DFT results

K2Tl3InI6 in C2 was studied in HSE06 hybrid DFT, where its elastic Debye temperature equals 103.0 K. AgSb3 in R-3m was studied in PET-OMat-S (machine-learned potential), where its volume equals 26.7 Å³/atom.